| Crystal | Space group | Theory | Electron effective mass [m_e] |
|---|---|---|---|
| rhombohedral ordered K₀.₂Na₀.₈Br | R3̄m, no. 166 | LDA | 0.30 |
| tetragonal Pb₂AcAgSe₄ | I4/mmm, no. 139 | r²SCAN | 0.16 |